ωB97M-V//ωB97X-D3(BJ) run on gaseous SbMe2(OiPr), name: isopropoxodimethylantimony (remark: the ion is at best metastable) finished: Sb 5p weight in the excess-electron MO of the relaxed anion = 69 %, O 2p weight in the excess-electron MO of the relaxed anion = 11 %, H 1s weight in the excess-electron MO of the relaxed anion = 4 %, excess-electron MO fraction outside the free atoms' occupied AO shells (optimized anion) = 10 %, root-mean-square (RMS) radius of the orbital occupied by the extra electron in the geometry-optimized anion = 2.4 Å